Task: estimate the DFT-r2SCAN result for the 180° domain wall on (100) in polar orthorhombic (Pca21) ZrO₂ (with the tetragonal pattern reversed and the polar layers in register, strained across the polar axis by 0% along a and -1.5% along b) (remark: not checked against measurements).
Answer: areal energy density of the domain wall 217.5 mJ/m², barrier for the whole domain wall to move one step, with oxygen crossing the cation plane 26.7 mJ/m² and wall polarization change ΔP, with oxygen crossing the cation layer 133.5 μC/cm2

Task: estimate the DFT-PBEsol result for the 180° domain wall on (100) in polar orthorhombic (Pca21) HfO2 (with the tetragonal pattern kept and the polar layers shifted by half a cell, at -1% biaxial strain across the polar axis) (remark: not checked against measurements).
Answer: areal energy density of the domain wall 500.8 mJ/m², E_m of the whole wall for one step, with O retained in its cation tetrahedron 8.2 mJ/m² and polarization change across the domain wall, O staying in its cation tetrahedron 114.8 μC/cm2

Q: What does DFT-PBEsol give for w-ZnO with a 180° domain wall on (31-40) (an IDB* broken by a kink at every 3.5 cells, which steps forward by shifting these kinks along, with both directions across the polar axis strained by +2%) (remark: not checked against measurements)?
A: The areal energy density of the domain wall is 154.6 mJ/m², the energy barrier for domain-wall motion by one step, per unit area is 47.3 mJ/m² and the ΔP (across the wall) is 153.9 μC/cm2.

Task: estimate the HSE06 on r2SCAN+rVV10 geometries result for the 180° domain wall on (010) in polar orthorhombic (Pca21) Hf₀.₅Zr₀.₅O₂ (with the tetragonal pattern reversed and the polar layers in register, which is locally Pbca, cations ordered in planes that alternate along a) (remark: not checked against measurements).
Answer: areal energy density of the domain wall -9.3 mJ/m² and E_m of the whole wall for one step, with O retained in its cation tetrahedron 508.6 mJ/m²

Q: What does r2SCAN+rVV10 give for the 180° domain wall on (21-30) in wurtzite CdS (an IDB* with a kink every 2½ cells, whose step moves those kinks, at -3% biaxial strain across the polar axis) (remark: not checked against measurements)?
A: The areal energy density of the domain wall is 169.3 mJ/m², the energy barrier for domain-wall motion by one step, per unit area is 86.4 mJ/m², the activationless field for motion of the whole domain wall at 0 K is 22 MV/cm and the ΔP (across the wall) is 119.0 μC/cm2.

Q: What does r2SCAN+rVV10 give for w-AlN with a 180° domain wall on (31-40) (IDB* structure, kink-kink separation 3.5 cells, kink-mediated wall motion using the existing kinks) (remark: not checked against measurements)?
A: The areal energy density of the domain wall is 285.8 mJ/m², the energy barrier for domain-wall motion by one step, per unit area is 147.5 mJ/m², the activationless field for motion of the whole domain wall at 0 K is 27 MV/cm and the ΔP (across the wall) is 269.7 μC/cm2.

Task: estimate the HSE06 on r2SCAN+rVV10 geometries result for the 180° domain wall on (11-20) in wurtzite GaN (the armchair inversion boundary, at +2% biaxial strain across the polar axis) (remark: not checked against measurements).
Answer: areal energy density of the domain wall 319.7 mJ/m² and energy barrier for domain-wall motion by one step, per unit area 275.1 mJ/m²

Q: What does HSE06 on r2SCAN+rVV10 geometries give for the 180° domain wall on (010) in polar orthorhombic (Pca21) Hf₀.₂₅₀Zr₀.₇₅₀O₂ (tetragonal order parameter reversed, polar layers in phase, local symmetry Pbca, one randomly generated arrangement with 168 sites) (remark: not checked against measurements)?
A: The areal energy density of the domain wall is 3 mJ/m² and the mean barrier for the wall to move one step, held flat (with oxygen crossing the cation plane) is 256 mJ/m².